First-principles data

Task: estimate the r²SCAN result for europium gallium germanide (EuGaGe) (P63/mmc).
Answer: elongation of the Wulff polyhedron 1, equilibrium crystal shape (ECS) flatness 1.02, relative area of the most exposed facet family in the Wulff construction 92 %, area-weighted mean surface energy from the Wulff construction 0.77 J/m2, ΔE_f (5 nm particle) -0.559 eV atom⁻¹ and Wadell sphericity of the Wulff polyhedron 0.91

Q: What does r²SCANh give for Zn8Ti7VN16 (P1)?
A: The V/N is 12 Å3/atom.

Q: What does r²SCAN give for ScCoGe (Pnma)?
A: The volumetric mass density is 6.34 g/cm3, the decomposition energy ΔE_d (compound minus competing phases) is -50 meV/atom, the energy of cohesion is 4.90 eV atom⁻¹ and the Fermi-level density of states is 0.29 per eV per atom.

Q: What does r²SCANh give for lanthanum thulium bismuth oxide (La17TmBi6O36) (P1) (remark: 4f levels left out)?
A: The calculated E_gap with SO coupling is 3.50 eV.

Task: estimate the r²SCAN result for Ag7CdCr8Hf8S32 (Fmm2) (remark: the magnetic order is undecided).
Answer: net magnetic moment μ 0.4 μB/atom

Q: What does r²SCAN give for titanium niobium aluminum carbide (TiNb3Al2C2) (P3m1)?
A: The net magnetic moment μ is 0.0 μB/atom.

Q: What does r²SCAN give for a (01-12) slab of platinum boride (PtB) (R-3m)?
A: The r²SCAN ΔE_ads(H) is -0.54 eV, the ΔE_OOH* (r2SCAN) is 2.445 eV and the ΔE(H*) − ΔE(OOH*) computed with r2SCAN is -2.98 eV.

Task: estimate the r²SCAN+rVV10 result for intermetallic TiAuAl (P63/mmc).
Answer: V/N 16 Å3/atom

Task: estimate the r²SCAN result for manganese aluminum silicide (Mn6AlSi) (P4/mmm).
Answer: mean E_vac for a set of vacancies 1.68 eV

Q: What does PET-MAD, on structures that it relaxed and DFT didn't give for the (001) surface of WRu3Si2 (P4/mmm) (remark: on the second side of (001), next to Ru and Si)?
A: The E_a(H2(g) dissociative adsorption, MLIP//MLIP) is 0.91 eV, the E_TS for H2 dissociation (relaxed and evaluated with an ML potential) is 0.91 eV and the dissociative adsorption energy of H2 with fragments on neighboring sites, relaxed and evaluated with a machine-learned potential is -0.42 eV.

Task: estimate the r²SCAN result for Sc4Te2Se3 (C2/m).
Answer: V/N 24 Å3/atom

Q: What does r²SCAN give for lithium niobium oxide (Li3Nb6O11) (P-3m1)?
A: The volumetric mass density is 5.38 g/cm3, the decomposition energy ΔE_d (compound minus competing phases) is 121 meV/atom, the energy of cohesion is 6.24 eV atom⁻¹ and the Fermi-level density of states is 0.04 per eV per atom.

Q: What does r²SCAN give for lithium hafnium silicide (LiHf24Si15) (Imm2)?
A: The bulk modulus B_0 is 145 GPa.

Q: What does RPBE give for a (11-20) slab of intermetallic Ti2NbMo2 (R-3m)?
A: The adsorption energy of atomic oxygen at the GGA-RPBE level is -2.72 eV, the adsorption energy of atomic carbon at the GGA-RPBE level is 0.56 eV and the carbon adsorption energy minus oxygen adsorption energy calculated with the RPBE functional is 3.28 eV.

Task: estimate the G0W0 with spin-orbit coupling result for lead zirconium sulfide (Pb2ZrS4) (Pbam).
Answer: calculated electronic band gap 1.7 eV

Task: estimate the r²SCAN, with faces that a learned potential relaxed and DFT didn't result for calcium chromium niobium oxide (Ca2CrNbO6) (P21/c).
Answer: formation energy of a 5 nm nanoparticle from MLIP-relaxed slabs (no DFT relaxation) -2.929 eV atom⁻¹